Computed values

Calculations on gallium vacancy near the heterointerface of pseudomorphic Al0.5Ga0.5N grown on GaN(0001) (3.5 Å into the Al0.5Ga0.5N from interface 2, the N face, (000-1), of GaN against Al0.5Ga0.5N, at a site bonded to 4 N) with HSE (remark: one site in one model; a metastable level; the defect moves or rebonds away from this site; a broken-symmetry spin state; this method missed its lab check; includes rebonding) yield a vertical level above valence band of GaN (charge +2 to +1) of 2.69 eV, a relaxation energy after the vertical transition (charge +2 to +1) of 2.48 eV and a mass-weighted displacement ΔQ between the charge states (+2/+1) of 10.6 amu^½ Å.
With HSE, we obtain for near-interfacial nitrogen vacancy in the SiO2/GaN(1-100) system (4.4 Å into the GaN from interface 1, at a site bonded to 4 Ga) (remark: one site in one model; this method missed its lab check) a vertical level above valence band of GaN (charge +1 to 0) of 3.64 eV, a relaxation energy after the vertical transition (charge +1 to 0) of 0.70 eV, a vertical level above valence band of GaN (charge 0 to +1) of 2.12 eV, a relaxation energy after the vertical transition (charge 0 to +1) of 0.82 eV and a mass-weighted displacement ΔQ between the charge states (+1/0) of 3.5 amu^½ Å.
With HSE, we obtain for an N vacancy near the interface of HfO2 on GaN(0001) (6.2 Å into the GaN from interface 2, the N face, (000-1), of GaN against HfO2, at a site bonded to 4 Ga) (remark: one site in one model; this method missed its lab check) a vertical level above valence band of GaN (charge +1 to 0) of 3.79 eV, a relaxation energy after the vertical transition (charge +1 to 0) of 0.70 eV, a vertical level above valence band of GaN (charge 0 to +1) of 2.24 eV, a relaxation energy after the vertical transition (charge 0 to +1) of 0.85 eV and a mass-weighted displacement ΔQ between the charge states (+1/0) of 3.7 amu^½ Å.